Calculated properties

HSE06 run on AgMgY2 in Fm-3m finished: electronic DOS in a window of about ±0.2 eV centered on the Fermi energy = 0.684 states/eV per atom, mean carrier speed at the Fermi energy = 5.017 10⁵ m/s
HSE06 run on SnZr2Se3Te3 in P3m1 finished: electronic DOS in a window of about ±0.2 eV centered on the Fermi energy = 0.097 states/eV per atom
HSE06 run on Ni3Sn in P6_3/mmc, under an applied pressure of 2 GPa finished: electronic DOS in a window of about ±0.2 eV centered on the Fermi energy = 0.305 states/eV per atom
r2SCAN+rVV10 run on Mn5Mo2 in I4/mmm (remark: doubtful) finished: electronic DOS in a window of about ±0.2 eV centered on the Fermi energy = 0.913 states/eV per atom, spin polarisation near the Fermi level = -26.79 %, maximum site-projected spin moment = 3.802 Bohr magnetons
WC run on ZrRuSi in P-62m finished: electronic DOS in a window of about ±0.2 eV centered on the Fermi energy = 0.469 states/eV per atom
GGA-PBEsol run on Co7Mn in Fm-3m finished: electronic DOS in a window of about ±0.2 eV centered on the Fermi energy = 1.456 states/eV per atom, spin polarisation near the Fermi level = -18.51 %, maximum site-projected spin moment = 1.876 Bohr magnetons, magnetocrystalline anisotropy per atom (positive favours an easy axis over an easy plane) = 0.000 meV/atom, MAE density (easy axis if positive) = 0.000 MJ/m³, orbital moment of the most magnetic element = 0.018 Bohr magnetons
r²SCAN run on Zr2Ir2Cu in C2/c, on the lattice of Zr2Co2Cu finished: electronic DOS in a window of about ±0.2 eV centered on the Fermi energy = 0.717 states/eV per atom
PBEsol+SOC run on CoIrNiAl in Pmmm finished: electronic DOS in a window of about ±0.2 eV centered on the Fermi energy = 1.233 states/eV per atom, maximum site-projected spin moment = 1.028 Bohr magnetons, maximum absolute local orbital moment = 0.072 Bohr magnetons